Simulation summary

Formula & Symmetry & Case & Method & Remark & Result & experimental value \\
\hline
NiPtTi$_{2}$Si$_{4}$ & Pm & - & PET-OMat-S (machine-learned potential) & - & lowest Γ-point phonon frequency excluding acoustic modes (imaginary reported as negative) 114.8 1/cm & - \\
ScInN2 & R-3m & - & PBE & - & lowest Γ-point phonon frequency excluding acoustic modes (imaginary reported as negative) 129.2 1/cm & - \\
Pt$_{2}$ZnCdF$_{12}$ & P$\bar{1}$ & - & SevenNet-0+D3(BJ) (machine-learned potential) & - & lowest Γ-point phonon frequency excluding acoustic modes (imaginary reported as negative) 66.56 1/cm & - \\
Sn$_{4}$Ge$_{9}$C$_{3}$ & P3m1 & - & PBEsol & - & lowest Γ-point phonon frequency excluding acoustic modes (imaginary reported as negative) 24.33 1/cm & - \\
Li3N & P6/mmm & +2% biaxial strain in the (0001) plane, other dimensions held & PBE & doubtful & lowest Γ-point phonon frequency excluding acoustic modes (imaginary reported as negative) 33.73 1/cm; relative permittivity ε$_{r}$ (electronic contribution, averaged over directions) 5.907; long-wavelength refractive index n$_{∞}$ averaged over polarisation directions 2.430 & unstrained Li3N (P6/mmm): refractive index = 2.12 (at 589 nm, only one index listed) \\
Sn$_{2}$Ag$_{5}$Zr & Pmm2 & - & PBEsol & - & lowest Γ-point phonon frequency excluding acoustic modes (imaginary reported as negative) 43.09 1/cm & - \\
V$_{2}$In$_{4}$O$_{7}$ & P$\bar{3}$m1 & - & PET-MAD-S 1.6 (machine-learned potential) & - & lowest Γ-point phonon frequency excluding acoustic modes (imaginary reported as negative) 24.24 1/cm & - \\
ZrS$_{2}$ & P$\bar{3}$m1 & - & LDA & - & lowest Γ-point phonon frequency excluding acoustic modes (imaginary reported as negative) 164.8 1/cm & - \\
BeCdSSe & P3m1 & - & PBEsol & - & lowest Γ-point phonon frequency excluding acoustic modes (imaginary reported as negative) 72.60 1/cm & - \\
GaPbAg$_{4}$La$_{2}$ & R$\bar{3}$m & - & PET-MAD-S 1.6 (machine-learned potential) & - & lowest Γ-point phonon frequency excluding acoustic modes (imaginary reported as negative) 27.43 1/cm & - \\
B2 AlIr & - & -2% axial strain in the [111] direction & LDA & - & lowest Γ-point phonon frequency excluding acoustic modes (imaginary reported as negative) 287.7 1/cm & - \\
CoFe$_{2}$MnB$_{2}$ & Cmm2 & - & SevenNet-l3i5 (machine-learned potential) & - & lowest Γ-point phonon frequency excluding acoustic modes (imaginary reported as negative) 82.70 1/cm & - \\
ordered Si$_{0.5}$Ge$_{0.5}$ & Pmma & -0.5% (001) biaxial strain & PET-OMat-S (machine-learned potential) & - & lowest Γ-point phonon frequency excluding acoustic modes (imaginary reported as negative) 100.0 1/cm & - \\
SnSi4C5 & I-4m2 & +5.4% shear strain between [100] and [001] & PBE & - & lowest Γ-point phonon frequency excluding acoustic modes (imaginary reported as negative) 138.4 1/cm & - \\
Pb2CdSn3Te6 & P4/mmm & - & PBE & - & lowest Γ-point phonon frequency excluding acoustic modes (imaginary reported as negative) -43.34 1/cm & - \\
ordered Hf$_{0.25}$Ti$_{0.75}$O$_{2}$ & C2/m & - & PBE & - & lowest Γ-point phonon frequency excluding acoustic modes (imaginary reported as negative) -185.2 1/cm & - \\
Zn$_{2}$HgSe$_{3}$ & Immm & - & MACE-MPA-0 (machine-learned potential) & - & lowest Γ-point phonon frequency excluding acoustic modes (imaginary reported as negative) -66.88 1/cm & - \\
TaP & I4$_{1}$md & +1.12% [100]/[001] shear strain & PET-OMAD-S (machine-learned potential) & - & lowest Γ-point phonon frequency excluding acoustic modes (imaginary reported as negative) 134.2 1/cm & - \\
purple plague (Al$_{2}$Au) & Fm$\bar{3}$m & +1% strain along [111], no Poisson relaxation & PBEsol & - & lowest Γ-point phonon frequency excluding acoustic modes (imaginary reported as negative) 221.7 1/cm & - \\
In$_{2}$RuLi & Fm$\bar{3}$m & - & SevenNet-0 (machine-learned potential) & - & lowest Γ-point phonon frequency excluding acoustic modes (imaginary reported as negative) 94.16 1/cm & - \\
wurtzite InP & P6$_{3}$mc & +1% (0001) biaxial strain & PBEsol & - & lowest Γ-point phonon frequency excluding acoustic modes (imaginary reported as negative) 50.76 1/cm & - \\
RuCoAs & P4/nmm & - & PET-OMat-S (machine-learned potential) & - & lowest Γ-point phonon frequency excluding acoustic modes (imaginary reported as negative) 119.4 1/cm & - \\
ordered CuS$_{0.5}$Se$_{0.5}$ & P$\bar{6}$m2 & - & MACE-MPA-0 (machine-learned potential) & - & lowest Γ-point phonon frequency excluding acoustic modes (imaginary reported as negative) -71.79 1/cm & - \\
Ta4GeC3 & P-43m & +1% uniaxial strain along [001] & PET-OMAD-S (machine-learned potential) & - & lowest Γ-point phonon frequency excluding acoustic modes (imaginary reported as negative) -80.04 1/cm & - \\